DFT (r2SCAN) predicts that Zn at an interstitial site in alpha-AlF3 has a distance from the Zn atom to its nearest neighbour, F (charge +2) of 1.98 Å and a distance from the Zn atom to its nearest neighbour, F (charge 0) of 2.34 Å.